DFT results

- a-AlN, reaction Al-N + HF → Al-F + H-N of one molecule with one Al-N bond, at one 1.86 Å bond picked for a low product, with the attacked Al bonded to 4 N, and the leaving N to 4 Al at angles of 94°, 101° and 139° to the bond, before the molecule comes: r2SCAN+rVV10 (remark: a learned potential made the glass) Bader charge of the attacked Al 2.39 e, Bader charge of the leaving N -2.36 e
- a-Al2O3, reaction Al-O + H2 → Al-H + H-O of one molecule with one Al-O bond, single representative site, originally r(Al–O) = 1.79 Å, 5 O on the target Al, 3 Al on the leaving O, angles to the bond 121°/129°, molecule alongside prior to reaction: r2SCAN+rVV10 (remark: a learned potential made the glass) Bader charge of the attacked Al 2.50 e, Bader charge of the leaving O -1.65 e, Bader charge of the molecule's attacking H -0.04 e, Bader charge of the transferred H -0.02 e